Simulation summary

Task: estimate the r2SCAN+rVV10 result for Cr₃CoTe₈ (space group C2/m, #12).
Answer: Bader volume averaged over Co sites 12.2 Å3, Bader volume averaged over Cr sites 12.0 Å3 and Bader volume averaged over Te sites 31.8 Å3

Task: estimate the DFT-r2SCAN result for Ga₃Fe₅ (space group Cmmm, #65).
Answer: Bader volume averaged over Fe sites 12.1 Å3 and Bader volume averaged over Ga sites 13.8 Å3

Q: What does DFT-r2SCAN give for RbNiC₂N₂Cl (space group I4/mmm, #139)?
A: The Bader volume averaged over Rb sites is 31.1 Å3, the Bader volume averaged over Ni sites is 9.7 Å3, the Bader volume averaged over C sites is 11.2 Å3, the Bader volume averaged over N sites is 19.6 Å3 and the Bader volume averaged over Cl sites is 33.3 Å3.

Q: What does DFT-r2SCAN give for ThZnN₂ (space group R3̄m, #166)?
A: The Bader volume averaged over Zn sites is 19.6 Å3, the Bader volume averaged over Th sites is 19.5 Å3 and the Bader volume averaged over N sites is 16.9 Å3.

Task: estimate the r2SCAN+rVV10 result for TaSrRbS₄ (space group P2₁/m, #11).
Answer: Bader volume averaged over Rb sites 28.5 Å3, Bader volume averaged over Sr sites 19.3 Å3, Bader volume averaged over Ta sites 14.2 Å3 and Bader volume averaged over S sites 35.5 Å3

Q: What does DFT-r2SCAN give for Ra2YNbO6 (space group Fm-3m)?
A: The Bader volume averaged over Ra sites is 25.4 Å3, the Bader volume averaged over Y sites is 12.0 Å3, the Bader volume averaged over Nb sites is 8.9 Å3 and the Bader volume averaged over O sites is 14.0 Å3.

Q: What does r2SCAN+rVV10 give for Fr2LiYbCl6 (space group Fm-3m)?
A: The Bader volume averaged over Fr sites is 39.0 Å3, the Bader volume averaged over Li sites is 3.9 Å3, the Bader volume averaged over Yb sites is 13.6 Å3 and the Bader volume averaged over Cl sites is 31.1 Å3.

Task: estimate the r2SCAN+rVV10 result for NiYBaSe₃ (space group Cmcm, #63).
Answer: Bader volume averaged over Ba sites 26.4 Å3, Bader volume averaged over Y sites 14.7 Å3, Bader volume averaged over Ni sites 14.5 Å3 and Bader volume averaged over Se sites 31.9 Å3

Q: What does DFT-r2SCAN give for MgSi₁₆O₃₂ (space group P2/m, #10)?
A: The Bader volume averaged over Mg sites is 47.1 Å3, the Bader volume averaged over Si sites is 2.7 Å3 and the Bader volume averaged over O sites is 18.7 Å3.

Task: estimate the r2SCAN+U result for Co₂NiBaF₈ (space group P1̄, #2).
Answer: Bader volume averaged over Ba sites 25.0 Å3, Bader volume averaged over Ni sites 9.0 Å3, Bader volume averaged over Co sites 11.1 Å3 and Bader volume averaged over F sites 14.0 Å3

Task: estimate the r2SCAN+U result for V₂Mg₃Si₄O₁₄ (space group C2/c, #15).
Answer: Bader volume averaged over Mg sites 5.6 Å3, Bader volume averaged over V sites 8.1 Å3, Bader volume averaged over Si sites 2.7 Å3 and Bader volume averaged over O sites 15.2 Å3

Task: estimate the r2SCAN+rVV10 result for La₃PSe₂ (space group P3̄m1, #164).
Answer: Bader volume averaged over La sites 23.1 Å3, Bader volume averaged over P sites 32.1 Å3 and Bader volume averaged over Se sites 33.2 Å3

Q: What does DFT-r2SCAN give for Ga₂CoSc₈ (space group C2/m, #12)?
A: The Bader volume averaged over Sc sites is 14.9 Å3, the Bader volume averaged over Co sites is 37.1 Å3 and the Bader volume averaged over Ga sites is 36.1 Å3.

Task: estimate the DFT-r2SCAN result for Ba2Bi2O5 (space group P4/mmm).
Answer: Bader volume averaged over Ba sites 24.5 Å3, Bader volume averaged over Bi sites 18.5 Å3 and Bader volume averaged over O sites 15.3 Å3

Q: What does DFT-r2SCAN give for NbVMn (space group Imma)?
A: The Bader volume averaged over Nb sites is 16.1 Å3, the Bader volume averaged over V sites is 12.4 Å3 and the Bader volume averaged over Mn sites is 14.9 Å3.

Task: estimate the DFT-r2SCAN result for BiSn₄In₁₅ (space group P4/mmm, #123).
Answer: Bader volume averaged over In sites 26.0 Å3, Bader volume averaged over Sn sites 28.9 Å3 and Bader volume averaged over Bi sites 32.4 Å3

Task: estimate the DFT-r2SCAN result for IrRhYLa (space group F4̄3m, #216).
Answer: Bader volume averaged over La sites 19.6 Å3, Bader volume averaged over Y sites 14.7 Å3, Bader volume averaged over Rh sites 23.9 Å3 and Bader volume averaged over Ir sites 27.7 Å3

Task: estimate the r2SCAN+U result for UCs₂Br₆ (space group Fm3̄m, #225).
Answer: Bader volume averaged over Cs sites 41.1 Å3, Bader volume averaged over U sites 19.9 Å3 and Bader volume averaged over Br sites 41.6 Å3

Q: What does r2SCAN+rVV10 give for PtAu2In2Bi2 (space group C2/m)?
A: The Bader volume averaged over Pt sites is 23.0 Å3, the Bader volume averaged over Au sites is 24.9 Å3, the Bader volume averaged over In sites is 20.1 Å3 and the Bader volume averaged over Bi sites is 27.7 Å3.

Q: What does r2SCAN+U give for MnNaKO₂ (space group Cccm, #66)?
A: The Bader volume averaged over K sites is 19.8 Å3, the Bader volume averaged over Na sites is 8.5 Å3, the Bader volume averaged over Mn sites is 12.8 Å3 and the Bader volume averaged over O sites is 18.2 Å3.

Q: What does r2SCAN+U give for V₂Sc₂O₇ (space group C2/m, #12)?
A: The Bader volume averaged over Sc sites is 8.8 Å3, the Bader volume averaged over V sites is 7.7 Å3 and the Bader volume averaged over O sites is 15.3 Å3.

Task: estimate the DFT-r2SCAN result for Ga₅AuRh₆ (space group Cmmm, #65).
Answer: Bader volume averaged over Rh sites 16.0 Å3, Bader volume averaged over Au sites 16.5 Å3 and Bader volume averaged over Ga sites 10.9 Å3

Q: What does r2SCAN+rVV10 give for NbSeI (space group R3m, #160)?
A: The Bader volume averaged over Nb sites is 14.9 Å3, the Bader volume averaged over Se sites is 28.6 Å3 and the Bader volume averaged over I sites is 36.0 Å3.

Task: estimate the DFT-r2SCAN result for ZnTiWO6 (space group P-31c).
Answer: Bader volume averaged over Zn sites 9.2 Å3, Bader volume averaged over Ti sites 6.8 Å3, Bader volume averaged over W sites 8.6 Å3 and Bader volume averaged over O sites 12.2 Å3